Computed values

compound, space group, method, result
YWFe6Co5, "Imm2, orthorhombic", DFT (r2SCAN), calculated band gap with spin-orbit coupling 0.00 eV
ZnNiTe, R3m, r2SCAN+rVV10, width of hyperbolic range 0.25 eV; mean interband ε2 from 800 to 2500 nm 13
Sr2GeO4, P21/m, DFT (r2SCAN), mean electron mass 0.44 m_e
Sr2BiAlO6, Fm-3m, DFT (r2SCAN), mean Bader charge (Sr) 1.63 e; mean Bader charge (Bi) 2.68 e; mean Bader charge (Al) 2.60 e; mean Bader charge (O) -1.43 e
La2YbRhO6, P21/c, DFT (r2SCAN), energy of formation -3.0 eV/atom
TaNi4Al5, "P4/mmm, tetragonal", DFT (r2SCAN), states at the Fermi level per eV per atom of its element (Ta 5d) 0.56; states at the Fermi level per eV per atom of its element (Ni 3d) 0.41; states at the Fermi level per eV per atom of its element (Al 3p) 0.19
Sr2Pd3Sb2As, Immm, DFT (r2SCAN), energy of formation -0.9 eV/atom
In4GeSb2Te, "I-42m, tetragonal", r2SCAN+rVV10, hole mass (in the ab plane) 0.34 m_e; hole mass (along c) 0.38 m_e
RbLi2CuSe2, I4/mmm, hybrid DFT (HSE06), calculated least direct gap 3.75 eV; calculated band gap with spin-orbit coupling 3.15 eV; calculated least direct gap with spin-orbit coupling 3.63 eV
Pu5Ga3, I4/mcm, DFT (r2SCAN), volume 24 Å³/atom
AlNb3(PO4)6, "R3, rhombohedral", DFT (r2SCAN), nearest neighbours (P–O) 1.48 Å; nearest neighbours (Al–O) 1.87 Å; nearest neighbours (Nb–O) 1.94 Å
SrUCl6, "R-3, rhombohedral", r2SCAN+U, magnetisation 0.092 T
VBO4, "P-1, triclinic", r2SCAN shifted to the HSE06 gap, refractive index at 589 nm (at 40° from b) 2.06; refractive index at 589 nm (at 46° from c) 2.07; refractive index at 589 nm (at 34° from a) 2.10
Cs3CdI5, "Pnma, orthorhombic", r2SCAN+rVV10, calculated least direct gap 3.36 eV; calculated band gap with spin-orbit coupling 3.13 eV
Ca7Sb3N2, "I4/mmm, tetragonal", r2SCAN+rVV10, states at the Fermi level per eV per atom of its element (Ca 3d) 0.095; states at the Fermi level per eV per atom of its element (Sb 5s) 0.003; states at the Fermi level per eV per atom of its element (Sb 5p) 0.55; states at the Fermi level per eV per atom of its element (N 2p) 0.44
In3OCl7, "P3m1, trigonal", r2SCAN+rVV10, distance to the next valence band 0.00 eV